rSCAN run on MgBeGe2As4 [I-4] finished: calculated Eg^dir = 1.089 eV
PBEsol0 run on zinc lead phosphide (ZnPbP2) [I-42d], on the lattice of ZnSnP2 finished: calculated Eg^dir = 1.289 eV